According to r²SCAN, Au6Ga2Sb (C2/m) has an absorption of a small sphere in water (400 to 700 nm) of 13 μm²/μm³ and an absorption of a small sphere in water (700 to 1350 nm) of 2.3 μm²/μm³.